{"compound": "α-GdB₃O₆", "method": "DFT-r2SCAN", "vibrational free energy (50 K) [meV/atom]": 112, "vibrational free energy (100 K) [meV/atom]": 111, "vibrational free energy (200 K) [meV/atom]": 105, "vibrational free energy (298 K) [meV/atom]": 94, "vibrational free energy (600 K) [meV/atom]": 31, "vibrational free energy (1000 K) [meV/atom]": -100}